Calculated properties

Crystal  Symmetry  System  Functional  Remark  Result
wet-etch step in which aqueous NH₂O⁻ breaks the Si-O bond of the SiO₂ cluster model Si(OSiH₃)₂(OH)-OSiH₃  -  explicit solvation by 3 further H2O, 1 mol dm⁻³ etchant, by an associative mechanism  PBE0-D3(BJ)/SMD//B3LYP-D4  this method missed its lab check; B3LYP-D4 and ωB97M-V disagree, so the saddle may be misplaced; a lower path may exist  Gibbs free energy barrier at 25 °C (largest rise from the reactants or any preceding minimum) 76.0 kJ/mol; log10 k (Eyring, per bond, k in s⁻¹, 25 °C, 1 M etchant) -0.5
initially bare Si0.5Ge0.5(100), with buckled dimers (p(2×2)), after adsorbing 8.2 F per nm²  -  1.23 nm² surface cell  r2SCAN+rVV10  a rebuilt layer, which a real surface needn't reach; one random arrangement of the alloy  Q_Bader (mean) of added F bound to 1 Si -0.87 e; mean F-Si bond distance for added F coordinated to 1 Si 1.589 Å
hcp Ru(0001) / D513 Pd2Al3(11-20) junction  -  bottom layer first, 12 lower to 2 upper surface cells, strain at most 2.4%, close-packed rows parallel  r²SCAN  this method missed its lab check; an idealized interface  work of adhesion between the lower Ru and the upper Pd₂Al₃ 3.56 J/m2
low-density a-InGaZnO₄ (ρ = 5.53 g/cm³)  -  In atom (neighbours O at 2.07, 2.11, 2.15, 2.15 and 2.29 Å; H at 2.01 Å; nearest metal Ga at 3.00 Å; 2.01 Å from the defect) at an O vacancy holding one H (charge 0; as H on metal; the missing O was bonded to 2 In, 1 Ga and 1 Zn; nearest metals Zn at 1.6 Å, In at 2.1 Å, In at 2.7 Å, Ga at 3.2 Å and Zn at 3.5 Å)  HSE06 on r2SCAN geometries  not checked against measurements; a learned potential made the glass; this method's Ga and In couplings were 30 to 70% too small in two measured radicals; the isotropic part lacks core polarization; this form is never the stable one in HSE06  ¹¹⁵In isotropic hyperfine coupling constant 287 MHz; smallest-magnitude eigenvalue of the In-115 hyperfine matrix 265 MHz; ¹¹⁵In hyperfine coupling tensor principal component (intermediate in magnitude) 267 MHz; ¹¹⁵In A-tensor principal value (largest by absolute value) 328 MHz
the gas-phase dissociative ionization e⁻ + BFBr2 → BBr2 + F⁺ + 2 e⁻  -  -  r2SCAN-D4//ωB97X-D3(BJ)  not checked against measurements  thermodynamic threshold energy at 0 K 24.37 eV
ScCo2Si2  I4/mmm  -  RPBE + Boltzmann transport  the same calculation in r2SCAN missed its lab check  electron-phonon resistivity at 295 K along [100] 24.1 μΩ-cm; electrical resistivity due to phonon scattering at 295 K, current along c 11.3 μΩ-cm; phonon-limited electrical resistivity at 295 K, averaged over directions 17.5 μΩ-cm
amorphous Si₃N₄ surface with 4.3 NH₂ nm⁻² and 4.3 NH nm⁻²  -  reaction [C4H10N]H* + HfCp(NMe2)3 → [C4H10N]Hf(C5H5)(NMe2)2* + HNMe2 (HfCp(NMe2)3 = (cyclopentadienyl)tris(dimethylamido)hafnium) at a full inhibitor layer of butylamine (bound by BuNH2 → C4H11N*; 1.7 per nm²), 1.16 nm² supercell  r2SCAN+rVV10  an unconfirmed saddle; one patch of a glass that a learned potential made; other bonds change too; the slab has a lower form  Bader charge of the reacting H atom at the transition state 0.48 e; Bader charge of the reacting Hf atom at the transition state 2.40 e
amorphous indium-gallium oxide (1:1 In:Ga)  -  O atom (bonded to 1 In and 2 Ga; 3.74 Å from the defect) at interstitial H (charge -1; as a hydroxyl; nearest metals Ga at 2.5 Å, Ga at 2.5 Å, Ga at 2.5 Å, In at 2.5 Å and Ga at 3.1 Å)  r²SCAN  not checked against measurements; a learned potential made the glass; metals trap two of the electrons, and in HSE06 such forms are almost never as stable as charge +1; includes a lasting rearrangement of the glass; without the cell's charged background, about 0.2 eV higher per unit of positive charge; with the core hole its sign may differ  initial-state O 1s core-level binding energy shift relative to the O average in the defect-free film -0.09 eV; initial-state chemical shift of the O 1s XPS binding energy from the same atom's defect-free value -0.18 eV
polar orthorhombic (Pca21) ZrO2 with Sc on 6.25% of the cation sites and compensating vacancies on 1.56% of the O sites  -  clamped to the polar phase's (001) plane at -3% biaxial strain, in its own lowest orientation, one quasi-random Zr30Sc2O63 cell  r2SCAN+rVV10  -  V per cation 33.33 Å³; mean in-plane stress (tensile positive) -5.4 GPa
diamond-cubic Ge  Fd3̄m  Y on a lattice site (YGe), lowest-energy structure taken separately for each charge  DD-r2SCAN  -  ΔV_rel (q = -1, EF = EV) 11.7 Å³; V_rel (q = -1, EF = CBM) 4.0 Å³; gradient of formation energy against tensile biaxial strain, (001) plane, charge -1, p-type limit (EF at VBM) -70 meV/%; strain derivative of the defect formation energy for uniaxial stress along [110] (tensile strain positive), charge state -1, EF at the VBM, minimum over defect orientations -59 meV/%; maximum strain derivative of the defect formation energy over orientations, uniaxial tension along [110], charge state -1, Fermi level at the VBM -10 meV/%
monoclinic ZrO₂  P2₁/c  complex formed by a substitutional C impurity at the O site and a substitutional Si impurity at the Zr site (CO–SiZr), charge +4, at a 3-fold site of O, C1 symmetry, local vibrational mode: the 3rd highest of 3  RPBE at r2SCAN's lattice  its lab check passed, but had no case like this  harmonic frequency 848 cm⁻¹
clean TiN(100) surface  -  reaction RuO4 → RuO3* + O* at a full inhibitor layer of CF3COOH (bound by CF3COOH → C2O2F3* + ½ H2; 5.6 per nm²), less one molecule per cell,, surface cell area 1.78 nm², p = 10 Pa  transition-state theory on rev-vdW-DF2//r2SCAN+rVV10  not checked against measurements; the product can fall back, so it assumes a further step that takes 1 s; with estimated vibrations  lg(r_net / s⁻¹) per site, competing pathways excluded, T = 150 °C -8.8; lg(r_net / s⁻¹) per site, competing pathways excluded, T = 250 °C -7.0; lg(r_net / s⁻¹) per site, competing pathways excluded, T = 350 °C -5.7
gas-phase dissociation ZnEt2 → ZnEt + C2H5  -  -  PBE0-D3(BJ)//ωB97X-D3(BJ)  not checked against measurements  bond dissociation energy D_0 2.66 eV
MAX-phase Ti₂GaC  -  r²SCAN geometry  PBEsol  -  average Fermi velocity 4.84 ×10⁵ m/s
pristine (0001) facet of Co  -  ordered monolayer of the alkyne C14H26 (R-C≡CH → RCC* + ½ H2, R = dodecyl), coverage 3.81 molecules nm⁻², 1 per surface cell  rev-vdW-DF2  this kind of calculation missed its lab check; such changes were mostly too negative  work function change upon coating -1.18 eV
antipolar orthorhombic (Pbca) HfO2 with Al on 12.5% of the cation sites and compensating vacancies on 3.12% of the O sites  -  stress-free, one quasi-random Hf28Al4O62 cell  HSE06 on r2SCAN+rVV10 geometries  not checked against measurements; a more distorted form of the stress-free polar phase is lower  energy of the highest filled state with respect to the polar Pca2_1 phase's, with the anions as the alignment reference 0.05 eV; ΔEC relative to the polar Pca21 phase (aligned at the anions) 0.06 eV
superlattice built from repeated rutile TiO₂/GeO₂ (100) bilayers  -  3:1 cation layers per repeat, no external stress  HSE06 on r2SCAN+rVV10 geometries  not checked against measurements  reaction energy for formation from 0.75 TiO₂ (rutile) + 0.25 GeO₂ (rutile) 14.4 meV per formula unit
gas-phase dissociative ionization e⁻ + MePO3H2 → CH3P(O)OH⁺ + OH + 2 e⁻  -  parent molecule: methylphosphonic acid  B2GP-PLYP-D3(BJ)//ωB97X-D3(BJ)  not checked against measurements  thermodynamic threshold energy at 0 K 12.55 eV
gas-phase dissociation GaMe2(SiH3)⁻ → GaMe2⁻ + SiH3  -  -  ωB97M-V//ωB97X-D3(BJ)  not checked against measurements  fragmentation energy at 0 K 2.33 eV
gas-phase reaction GaMe2(CF3) → GaMe(CF3) + Me  -  -  ωB97M(2)//PBE0-D3(BJ)  not checked against measurements  enthalpy of bond dissociation at 298 K 327.1 kJ/mol
Ru(0001), with a quarter layer of O in hcp hollows (2×2)  -  N atom (bonded to H and 2 C) of intact adsorbed imidazole, coverage 0.99 per nm²  r2SCAN ΔSCF on r2SCAN+rVV10 geometries  its lab check passed, but had no case like this; the hole is probably overscreened in this small cell  N 1s XPS peak position on a Fermi-referenced binding-energy scale calibrated with one measured line 401.27 eV
amorphous In-Ga-Zn oxide (In:Ga:Zn = 3:1:2)  -  In atom (neighbours O at 2.04, 2.13, 2.16, 2.26, 2.33 and 2.37 Å; nearest metal Zn at 3.03 Å; 3.87 Å from the defect) at interstitial H (charge 0; as H on metal; nearest metals Zn at 1.7 Å, Zn at 1.8 Å, Zn at 3.0 Å, In at 3.6 Å and In at 3.7 Å)  r²SCAN  a learned potential made the glass; the structure isn't a minimum in HSE06; this method's Ga and In couplings were 30 to 70% too small in two measured radicals; the isotropic part lacks core polarization; this form is never the stable one in HSE06  ¹¹⁵In isotropic hyperfine coupling constant -56.0 MHz; smallest-magnitude eigenvalue of the In-115 hyperfine matrix -55.4 MHz; ¹¹⁵In hyperfine coupling tensor principal component (intermediate in magnitude) -55.9 MHz; ¹¹⁵In A-tensor principal value (largest by absolute value) -56.6 MHz
the gas-phase dissociative electron attachment e⁻ + nBuNH2 → nBu⁻ + NH2  -  parent molecule: butylamine  ωB97M-V//ωB97X-D3(BJ)  not checked against measurements  thermodynamic threshold energy at 0 K 3.64 eV
amorphous oxide with a metal composition of In:Ga:Zn = 4:1:1  -  Zn atom (bonded to 4 O; 3.31 Å from the defect) at interstitial H (charge -1; as a hydroxyl; nearest metals Zn at 2.3 Å, In at 2.5 Å, In at 2.6 Å, In at 2.6 Å and In at 2.8 Å)  HSE06 on r2SCAN geometries  such values missed their lab check; a learned potential made the glass; it may ionize in a larger cell; metals trap two of the electrons, and in HSE06 such forms are almost never as stable as charge +1  ⁶⁷Zn C_Q 18.2 MHz